Relaxed structures from a DFT study of Pd2Si (P-62m); Fe2P-type structure, in shear on (01-10) along [0001]

They can include metastable forms, forms that only their symmetry keeps from distorting, and reference structures, such as a clean host or a free molecule. Many lattices were held, and may come from another functional.

The crystal (Pd2Si), relaxed in r2SCAN with its shear strain held at 1.4% and its other strains free:
{"group": "C2", "cell": {"a": 11.221, "b": 6.476, "c": 3.498, "beta": 90.8}, "sites": [["Pd", "2a", 0, 0.6066, 0], ["Pd", "2b", 0, 0.2649, 0.5], ["Pd", "4c", 0.1324, 0.8676, 0.5005], ["Pd", "4c", 0.1967, 0.1967, 0.0001], ["Si", "2a", 0, 0.0001, 0], ["Si", "4c", 0.1667, 0.5, 0.5]]}

The crystal (Pd2Si), relaxed in r2SCAN with its shear strain held at 3.5% and its other strains free:
{"group": "C2", "cell": {"a": 11.244, "b": 6.475, "c": 3.496, "beta": 92.0}, "sites": [["Pd", "2a", 0, 0.6066, 0], ["Pd", "2b", 0, 0.2652, 0.5], ["Pd", "4c", 0.1324, 0.8677, 0.5015], ["Pd", "4c", 0.1967, 0.1965, 0.0006], ["Si", "2a", 0, 0.0004, 0], ["Si", "4c", 0.1668, 0.4997, 0.5]]}

The crystal (Pd2Si), relaxed in r2SCAN with its shear strain held at 7% and its other strains free:
{"group": "C2", "cell": {"a": 11.339, "b": 6.471, "c": 3.484, "beta": 93.97}, "sites": [["Pd", "2a", 0, 0.607, 0], ["Pd", "2b", 0, 0.2661, 0.5], ["Pd", "4c", 0.1323, 0.8678, 0.503], ["Pd", "4c", 0.1966, 0.1962, 0.0015], ["Si", "2a", 0, 0.0013, 0], ["Si", "4c", 0.1672, 0.4988, 0.4993]]}

The crystal (Pd2Si), relaxed in r2SCAN with its shear strain held at 10.5% and its other strains free:
{"group": "C2", "cell": {"a": 11.491, "b": 6.463, "c": 3.469, "beta": 95.88}, "sites": [["Pd", "2a", 0, 0.6073, 0], ["Pd", "2b", 0, 0.2675, 0.5], ["Pd", "4c", 0.1321, 0.868, 0.5052], ["Pd", "4c", 0.1962, 0.1961, 0.0027], ["Si", "2a", 0, 0.0025, 0], ["Si", "4c", 0.1678, 0.4972, 0.4975]]}

The crystal (Pd2Si), relaxed in r2SCAN with its shear strain held at 14% and its other strains free:
{"group": "C2", "cell": {"a": 11.709, "b": 6.448, "c": 3.446, "beta": 97.71}, "sites": [["Pd", "2a", 0, 0.608, 0], ["Pd", "2b", 0, 0.2688, 0.5], ["Pd", "4c", 0.132, 0.8678, 0.5088], ["Pd", "4c", 0.1948, 0.1972, 0.0071], ["Si", "2a", 0, 0.0031, 0], ["Si", "4c", 0.1686, 0.495, 0.4935]]}

The crystal (Pd2Si), relaxed in r2SCAN with its shear strain held at 17.5% and its other strains free:
{"group": "C2", "cell": {"a": 12.111, "b": 6.487, "c": 3.352, "beta": 99.33}, "sites": [["Pd", "2a", 0, 0.2682, 0], ["Pd", "2b", 0, 0.6087, 0.5], ["Pd", "4c", 0.132, 0.8666, 0.0219], ["Pd", "4c", 0.1893, 0.2022, 0.5278], ["Si", "2b", 0, 0, 0.5], ["Si", "4c", 0.1679, 0.4927, 0.009]]}

The crystal (Pd2Si), relaxed in r2SCAN with its shear strain held at 15.75% and its other strains free:
{"group": "C2", "cell": {"a": 11.881, "b": 6.453, "c": 3.414, "beta": 98.55}, "sites": [["Pd", "2a", 0, 0.2688, 0], ["Pd", "2b", 0, 0.6082, 0.5], ["Pd", "4c", 0.1319, 0.8674, 0.0134], ["Pd", "4c", 0.1925, 0.1994, 0.5151], ["Si", "2b", 0, 0.0022, 0.5], ["Si", "4c", 0.1686, 0.4935, 0.9986]]}

The crystal (Pd2Si), relaxed in r2SCAN with its shear strain held at 21% and its other strains free:
{"group": "C2", "cell": {"a": 12.24, "b": 6.154, "c": 3.624, "beta": 101.1}, "sites": [["Pd", "2a", 0, 0.2645, 0], ["Pd", "2b", 0, 0.601, 0.5], ["Pd", "4c", 0.1236, 0.8671, 0.0625], ["Pd", "4c", 0.176, 0.2177, 0.5912], ["Si", "2b", 0, 0.9954, 0.5], ["Si", "4c", 0.172, 0.4848, 0.0797]]}

The crystal (Pd2Si), relaxed in r2SCAN with its shear strain held at 19.25% and its other strains free:
{"group": "C2", "cell": {"a": 12.179, "b": 6.343, "c": 3.481, "beta": 100.21}, "sites": [["Pd", "2a", 0, 0.2624, 0], ["Pd", "2b", 0, 0.6026, 0.5], ["Pd", "4c", 0.1258, 0.8671, 0.0505], ["Pd", "4c", 0.1806, 0.213, 0.5757], ["Si", "2b", 0, 0.9958, 0.5], ["Si", "4c", 0.1681, 0.4895, 0.0582]]}

The crystal (Pd2Si), relaxed in r2SCAN with its shear strain held at 18.37% and its other strains free:
{"group": "C2", "cell": {"a": 12.122, "b": 6.407, "c": 3.428, "beta": 99.79}, "sites": [["Pd", "2a", 0, 0.2643, 0], ["Pd", "2b", 0, 0.605, 0.5], ["Pd", "4c", 0.1282, 0.8671, 0.038], ["Pd", "4c", 0.1839, 0.2086, 0.5568], ["Si", "2b", 0, 0.9974, 0.5], ["Si", "4c", 0.1677, 0.4909, 0.0377]]}

The crystal (Pd2Si), relaxed in r2SCAN with its shear strain held at 17.94% and its other strains free:
{"group": "C2", "cell": {"a": 12.103, "b": 6.436, "c": 3.404, "beta": 99.57}, "sites": [["Pd", "2a", 0, 0.2659, 0], ["Pd", "2b", 0, 0.6063, 0.5], ["Pd", "4c", 0.1297, 0.867, 0.0312], ["Pd", "4c", 0.1858, 0.206, 0.5465], ["Si", "2b", 0, 0.9987, 0.5], ["Si", "4c", 0.1678, 0.4915, 0.0268]]}

The crystal (Pd2Si), relaxed in r2SCAN with its shear strain held at 16.66% and its other strains free:
{"group": "C2", "cell": {"a": 11.985, "b": 6.46, "c": 3.392, "beta": 98.97}, "sites": [["Pd", "2a", 0, 0.2685, 0], ["Pd", "2b", 0, 0.6083, 0.5], ["Pd", "4c", 0.132, 0.8671, 0.0168], ["Pd", "4c", 0.1908, 0.201, 0.5212], ["Si", "2b", 0, 0.0014, 0.5], ["Si", "4c", 0.1684, 0.4928, 0.0037]]}

The crystal (Pd2Si), relaxed in PBEsol with its shear strain held at 1.4% and its other strains free:
{"group": "C2", "cell": {"a": 11.207, "b": 6.468, "c": 3.449, "beta": 90.8}, "sites": [["Pd", "2a", 0, 0.2653, 0], ["Pd", "2b", 0, 0.6066, 0.5], ["Pd", "4c", 0.1326, 0.8674, 0.0006], ["Pd", "4c", 0.1967, 0.1966, 0.5], ["Si", "2b", 0, 0, 0.5], ["Si", "4c", 0.1667, 0.5, 0]]}

The crystal (Pd2Si), relaxed in PBEsol with its shear strain held at 3.5% and its other strains free:
{"group": "C2", "cell": {"a": 11.232, "b": 6.468, "c": 3.446, "beta": 92.0}, "sites": [["Pd", "2a", 0, 0.6068, 0], ["Pd", "2b", 0, 0.2657, 0.5], ["Pd", "4c", 0.1326, 0.8674, 0.5019], ["Pd", "4c", 0.1967, 0.1964, 0.0001], ["Si", "2a", 0, 0.0004, 0], ["Si", "4c", 0.1668, 0.4997, 0.5]]}

The crystal (Pd2Si), relaxed in PBEsol with its shear strain held at 7% and its other strains free:
{"group": "C2", "cell": {"a": 11.324, "b": 6.467, "c": 3.433, "beta": 93.97}, "sites": [["Pd", "2a", 0, 0.6073, 0], ["Pd", "2b", 0, 0.2669, 0.5], ["Pd", "4c", 0.1326, 0.8675, 0.5039], ["Pd", "4c", 0.1966, 0.196, 0.0003], ["Si", "2a", 0, 0.0013, 0], ["Si", "4c", 0.1672, 0.4989, 0.4993]]}

The crystal (Pd2Si), relaxed in PBEsol with its shear strain held at 10.5% and its other strains free:
{"group": "C2", "cell": {"a": 11.484, "b": 6.467, "c": 3.41, "beta": 95.88}, "sites": [["Pd", "2a", 0, 0.2687, 0], ["Pd", "2b", 0, 0.608, 0.5], ["Pd", "4c", 0.1325, 0.8675, 0.0064], ["Pd", "4c", 0.1963, 0.1954, 0.5009], ["Si", "2b", 0, 0.0027, 0.5], ["Si", "4c", 0.1678, 0.4974, 0.9973]]}

The crystal (Pd2Si), relaxed in PBEsol with its shear strain held at 14% and its other strains free:
{"group": "C2", "cell": {"a": 11.825, "b": 6.54, "c": 3.296, "beta": 97.62}, "sites": [["Pd", "2a", 0, 0.6113, 0], ["Pd", "2b", 0, 0.2727, 0.5], ["Pd", "4c", 0.1343, 0.8657, 0.5102], ["Pd", "4c", 0.194, 0.1953, 0.0038], ["Si", "2a", 0, 0.0027, 0], ["Si", "4c", 0.1681, 0.4957, 0.4938]]}

The crystal (Pd2Si), relaxed in PBEsol with its shear strain held at 17.5% and its other strains free:
{"group": "C2", "cell": {"a": 12.46, "b": 6.724, "c": 3.045, "beta": 99.05}, "sites": [["Pd", "2a", 0, 0.6178, 0], ["Pd", "2b", 0, 0.2768, 0.5], ["Pd", "4c", 0.1398, 0.862, 0.5112], ["Pd", "4c", 0.1908, 0.1957, 0.0029], ["Si", "2a", 0, 0.9981, 0], ["Si", "4c", 0.1669, 0.4959, 0.4936]]}

The crystal (Pd2Si), relaxed in PBEsol with its shear strain held at 15.75% and its other strains free:
{"group": "C2", "cell": {"a": 12.051, "b": 6.606, "c": 3.21, "beta": 98.42}, "sites": [["Pd", "2a", 0, 0.2753, 0], ["Pd", "2b", 0, 0.6137, 0.5], ["Pd", "4c", 0.1359, 0.8643, 0.0119], ["Pd", "4c", 0.1927, 0.195, 0.5046], ["Si", "2b", 0, 0.0022, 0.5], ["Si", "4c", 0.168, 0.4951, 0.9939]]}

The crystal (Pd2Si), relaxed in RPBE with its shear strain held at 1.4% and its other strains free:
{"group": "C2", "cell": {"a": 11.382, "b": 6.569, "c": 3.543, "beta": 90.8}, "sites": [["Pd", "2a", 0, 0.2649, 0], ["Pd", "2b", 0, 0.6062, 0.5], ["Pd", "4c", 0.1324, 0.8676, 0.0003], ["Pd", "4c", 0.1969, 0.1969, 0.5001], ["Si", "2b", 0, 0, 0.5], ["Si", "4c", 0.1667, 0.5, 0]]}

The crystal (Pd2Si), relaxed in RPBE with its shear strain held at 3.5% and its other strains free:
{"group": "C2", "cell": {"a": 11.406, "b": 6.568, "c": 3.541, "beta": 92.0}, "sites": [["Pd", "2a", 0, 0.2652, 0], ["Pd", "2b", 0, 0.6062, 0.5], ["Pd", "4c", 0.1324, 0.8677, 0.0011], ["Pd", "4c", 0.1969, 0.1967, 0.5007], ["Si", "2b", 0, 0.0004, 0.5], ["Si", "4c", 0.1668, 0.4998, 0]]}

The crystal (Pd2Si), relaxed in RPBE with its shear strain held at 7% and its other strains free:
{"group": "C2", "cell": {"a": 11.497, "b": 6.566, "c": 3.53, "beta": 93.97}, "sites": [["Pd", "2a", 0, 0.6065, 0], ["Pd", "2b", 0, 0.2661, 0.5], ["Pd", "4c", 0.1323, 0.8678, 0.5023], ["Pd", "4c", 0.1968, 0.1963, 0.0016], ["Si", "2a", 0, 0.0013, 0], ["Si", "4c", 0.1672, 0.4989, 0.4994]]}

The crystal (Pd2Si), relaxed in RPBE with its shear strain held at 10.5% and its other strains free:
{"group": "C2", "cell": {"a": 11.662, "b": 6.556, "c": 3.512, "beta": 95.88}, "sites": [["Pd", "2a", 0, 0.2673, 0], ["Pd", "2b", 0, 0.6069, 0.5], ["Pd", "4c", 0.1322, 0.8679, 0.0043], ["Pd", "4c", 0.1963, 0.1967, 0.5034], ["Si", "2b", 0, 0.0024, 0.5], ["Si", "4c", 0.1677, 0.4972, 0.9965]]}

The crystal (Pd2Si), relaxed in RPBE with its shear strain held at 14% and its other strains free:
{"group": "C2", "cell": {"a": 11.904, "b": 6.546, "c": 3.482, "beta": 97.69}, "sites": [["Pd", "2a", 0, 0.6077, 0], ["Pd", "2b", 0, 0.2684, 0.5], ["Pd", "4c", 0.1323, 0.8677, 0.5073], ["Pd", "4c", 0.195, 0.1979, 0.0071], ["Si", "2a", 0, 0.003, 0], ["Si", "4c", 0.1684, 0.4949, 0.4938]]}

The crystal (Pd2Si), relaxed in RPBE with its shear strain held at 15.75% and its other strains free:
{"group": "C2", "cell": {"a": 12.099, "b": 6.57, "c": 3.43, "beta": 98.52}, "sites": [["Pd", "2a", 0, 0.2685, 0], ["Pd", "2b", 0, 0.6083, 0.5], ["Pd", "4c", 0.1327, 0.8671, 0.0111], ["Pd", "4c", 0.1929, 0.1997, 0.5135], ["Si", "2b", 0, 0.0018, 0.5], ["Si", "4c", 0.1682, 0.4939, 0.9986]]}

The crystal (Pd2Si), relaxed in RPBE with its shear strain held at 21% and its other strains free:
{"group": "C2", "cell": {"a": 12.476, "b": 6.342, "c": 3.592, "beta": 101.04}, "sites": [["Pd", "2a", 0, 0.2613, 0], ["Pd", "2b", 0, 0.6002, 0.5], ["Pd", "4c", 0.1237, 0.8669, 0.0643], ["Pd", "4c", 0.177, 0.2177, 0.5959], ["Si", "2b", 0, 0.9938, 0.5], ["Si", "4c", 0.169, 0.4878, 0.0822]]}

The crystal (Pd2Si), relaxed in RPBE with its shear strain held at 19.25% and its other strains free:
{"group": "C2", "cell": {"a": 12.432, "b": 6.488, "c": 3.471, "beta": 100.15}, "sites": [["Pd", "2a", 0, 0.2612, 0], ["Pd", "2b", 0, 0.6025, 0.5], ["Pd", "4c", 0.1262, 0.8667, 0.0506], ["Pd", "4c", 0.1814, 0.213, 0.578], ["Si", "2b", 0, 0.9949, 0.5], ["Si", "4c", 0.1667, 0.491, 0.0596]]}

The crystal (Pd2Si), relaxed in RPBE with its shear strain held at 18.37% and its other strains free:
{"group": "C2", "cell": {"a": 12.368, "b": 6.549, "c": 3.418, "beta": 99.73}, "sites": [["Pd", "2a", 0, 0.6054, 0], ["Pd", "2b", 0, 0.2643, 0.5], ["Pd", "4c", 0.129, 0.8667, 0.5357], ["Pd", "4c", 0.185, 0.2078, 0.0546], ["Si", "2a", 0, 0.9974, 0], ["Si", "4c", 0.1669, 0.492, 0.5351]]}

The crystal (Pd2Si), relaxed in RPBE with its shear strain held at 17.94% and its other strains free:
{"group": "C2", "cell": {"a": 12.363, "b": 6.604, "c": 3.369, "beta": 99.5}, "sites": [["Pd", "2a", 0, 0.2669, 0], ["Pd", "2b", 0, 0.6075, 0.5], ["Pd", "4c", 0.1314, 0.8666, 0.0244], ["Pd", "4c", 0.1885, 0.2039, 0.5345], ["Si", "2b", 0, 0.9992, 0.5], ["Si", "4c", 0.1673, 0.4927, 0.0147]]}

The crystal (Pd2Si), relaxed in RPBE with its shear strain held at 17.5% and its other strains free:
{"group": "C2", "cell": {"a": 12.31, "b": 6.594, "c": 3.381, "beta": 99.31}, "sites": [["Pd", "2a", 0, 0.2679, 0], ["Pd", "2b", 0, 0.6085, 0.5], ["Pd", "4c", 0.1324, 0.8664, 0.019], ["Pd", "4c", 0.1897, 0.2025, 0.5268], ["Si", "2b", 0, 0.9999, 0.5], ["Si", "4c", 0.1677, 0.4929, 0.0094]]}

The crystal (Pd2Si), relaxed in RPBE with its shear strain held at 16.65% and its other strains free:
{"group": "C2", "cell": {"a": 12.217, "b": 6.59, "c": 3.395, "beta": 98.92}, "sites": [["Pd", "2a", 0, 0.2685, 0], ["Pd", "2b", 0, 0.6087, 0.5], ["Pd", "4c", 0.133, 0.8666, 0.0133], ["Pd", "4c", 0.1916, 0.2009, 0.5175], ["Si", "2b", 0, 0.001, 0.5], ["Si", "4c", 0.168, 0.4934, 0.0019]]}
